CrIrTe in Cmcm by r²SCAN+rVV10 -> near-Fermi-level density of states (DOS, window half-width ≈ 0.2 eV) 0.357 states/eV per atom
MgZn4SSe4 in I-4m2, on the lattice of CdZn4SSe4 by HSE06 hybrid DFT (remark: without LO-TO splitting) -> highest optical phonon frequency at Γ 338 cm^-1
Ge3C in P3m1, -2.4% biaxial strain in the (10-10) plane by TASK -> computed VBM–CBM gap 0.00 eV
trigonal TaMoSSe3 in P3m1 by HSE06+D3(BJ) -> mean atomic volume 19.1 Å^3/atom
tetragonal ScAlN2 in P4/nmm by DFT-LDA (remark: doubtful: the gap is so narrow that the bands may be crossed or inverted) -> computed VBM–CBM gap 0.12 eV
triclinic In3GaAl2P2As4 in P1 by HSE06 hybrid DFT -> computed VBM–CBM gap 1.61 eV
monoclinic Ca4O3F2 in C2/m by DD-RSH-CAM -> computed VBM–CBM gap 7.97 eV
Co4Rh in I4/m, -1% biaxial strain in the (001) plane by SevenNet-l3i5 (machine-learned potential) -> mean atomic volume 11.4 Å^3/atom
BeCd3S2Se2 in R3m, +0.5% biaxial strain in the (10-10) plane by r²SCAN+rVV10 -> strain energy 0.343 meV atom⁻¹, mean in-plane stress σ_∥ (positive = tensile) 0.462 GPa
rhombohedral InSe by DFT-LDA -> mean atomic volume 27.9 Å^3/atom
trigonal InB3P3As in P3m1 by optB88-vdW -> near-Fermi-level density of states (DOS, window half-width ≈ 0.2 eV) 0.207 states/eV per atom
trigonal NbV2Au9 in P-3m1 by r2SCAN meta-GGA -> mean atomic volume 17.5 Å^3/atom
tetragonal HfSeH2 in I4mm by DFT (PBEsol) -> lowest q = 0 optical phonon frequency ν_opt (minus sign if imaginary) 169.3 cm^-1, one-third of the trace of the high-frequency dielectric tensor 9.960, n_avg (long-wavelength limit, mean over directions) 3.156
tetragonal AuCuAl2Te4 in I-42m by DFT (PBEsol) -> computed minimum direct band gap 0.385 eV
rhombohedral MgLa2ZrO6 in R-3 by DFT (PBEsol) -> lowest q = 0 optical phonon frequency ν_opt (minus sign if imaginary) -56.46 cm^-1, one-third of the trace of the high-frequency dielectric tensor 4.854, n_avg (long-wavelength limit, mean over directions) 2.203, n_e − n_o -0.120
Sc2GaN3 in I4/mmm, at 9 GPa by DFT (PBEsol) -> mean atomic volume 10.3 Å^3/atom
Rb2ZnSnTe4 in I-42m, on the lattice of Rb2ZnGeTe4 by PBE0 -> computed minimum direct band gap 2.577 eV
hexagonal ZrCu2Ga in P63/mmc by WC (remark: doubtful: it includes the strain energy of another functional's geometry) -> ΔH_f -0.37 eV per atom
monoclinic NaLiZrSe3 in C2/m by PET-OMAD-S (machine-learned potential) -> ΔH_f -1.32 eV per atom
hcp Fe by PET-OMAD-S (machine-learned potential) (remark: without LO-TO splitting) -> highest optical phonon frequency at Γ 295 cm^-1
orthorhombic HgMg3Te2Se2 in Amm2 by TM -> effective mass of electrons 0.13 m0
orthorhombic KLaTi2O6 in Imm2, on the lattice of KLaSn2O6 by HSE06 hybrid DFT -> computed minimum direct band gap 4.018 eV
tetragonal B3N2P in I-4m2, -1.5% biaxial strain in the (110) plane by PET-MAD-S 1.6 (machine-learned potential) -> strain energy 7.051 meV atom⁻¹, mean in-plane stress σ_∥ (positive = tensile) -10.11 GPa
orthorhombic Mn2SnTe4 in Cmmm by DFT-LDA (remark: not the ground state) -> ΔH_f -0.03 eV per atom
monoclinic TaNbPt2Pd8 in C2/m by MACE-MPA-0 (machine-learned potential) -> Hill shear modulus 79.84 GPa, Hill-averaged Young's modulus 210.6 GPa, largest normal-mode wavenumber at the simulation cell's Brillouin-zone center 204.4 cm^-1, alloy formation enthalpy from the Cmmm parent compounds NbPtPd4 and TaPtPd4 0.045 meV atom⁻¹, Poisson's ratio (Hill) 0.319, longitudinal wave velocity of the polycrystalline aggregate 4.739 km/s
Nb2C in P-3m1, -1.2% uniaxial strain along [0001] by r2SCAN meta-GGA -> mean atomic volume 14.0 Å^3/atom
KAgPtF6 in P312 by r2SCAN meta-GGA (remark: without LO-TO splitting) -> highest optical phonon frequency at Γ 579 cm^-1
cubic LiHfIrPb in F-43m by DFT (PBEsol) -> C44 87.13 GPa, Poisson's ratio (Hill) 0.307, longitudinal wave velocity of the polycrystalline aggregate 3.998 km/s, polycrystalline transverse sound velocity 2.109 km/s, elastic Debye temperature θ_D 272.8 K
rhombohedral Ga2PbBr6 in R3, -1.5% biaxial strain in the (0001) plane by SevenNet-0+D3(BJ) (machine-learned potential) -> lowest q = 0 optical phonon frequency ν_opt (minus sign if imaginary) 22.54 cm^-1
trigonal Ti2CN4 in P-3m1 by MACE-MPA-0 (machine-learned potential) (remark: without LO-TO splitting) -> highest optical phonon frequency at Γ 2098 cm^-1
tetragonal Zr4NiPd in P4/mmm by DFT (PBEsol) -> near-Fermi-level density of states (DOS, window half-width ≈ 0.2 eV) 0.812 states/eV per atom, Hill shear modulus 47.11 GPa, Hill-averaged Young's modulus 126.4 GPa, C11 207.8 GPa, C12 87.76 GPa, C13 111.9 GPa
orthorhombic PtGe2 in Pnnm by r2SCAN meta-GGA -> lowest q = 0 optical phonon frequency ν_opt (minus sign if imaginary) 80.38 cm^-1